[r²SCAN] tetragonal ZrCoSi (space group P4/nmm): computed band gap = 0.00 eV
[GGA-PBE] TaN (space group P-62m): magnetic moment = 0.00 μB/atom
[r²SCAN] IrCd2 (space group P4/mmm): formation energy = -0.03 eV/atom
[HSE] monoclinic RbCuCl₂F (space group C2/c): computed least direct gap = 3.31 eV